First-principles data

compound, case, theory, remark, N↑ − N↓ in the atom's Voronoi cell [electrons]
silicon-I, "Al_{i} center, charge +2, spin 1/2, about Td symmetry, nucleus: Si with 4 Si at 2.35 to 2.36 Å, 4.73 Å from the atom with the most spin, mean of 4 alike", DD-PBE0 on HSE06 geometries, -, 0.001
4H-silicon carbide, "O_{i} center, 4H polytype, charge -1, spin 1/2, about Cs symmetry, nucleus: C with 4 Si at 1.88 to 1.89 Å, 4.47 Å from the atom with the most spin, mean of 2 alike", r2SCAN on HSE06 geometries, this charge is never the stable one; probably depends on the cell's size, 0.013